compound	space group	method	calculated band gap E_g [eV]
ordered Mg0.2Zn0.8Te	I-4	LDA	1.4